Computed values

SiC (P63mc), Cr_Si at the C-core 90° Shockley partial in the basal plane, 4H polytype, Burgers vector 1/3⟨1-100⟩, line along ⟨11-20⟩, glide plane (0001), core structure: glide set, with the single-period reconstruction, one defect per 12.3 Å of line by DFT (r2SCAN) => d_min(Cr–X) in bulk, X = any neighboring atom, charge state 0 1.95 Å, q_Löwdin(Cr), bulk, defect charge 0 1.12 e, local magnetic moment of Cr in the bulk host, charge state 0 (Hirshfeld partitioning) 1.94 μB, ΔV_rel (bulk, q = 0) 3.0 Å3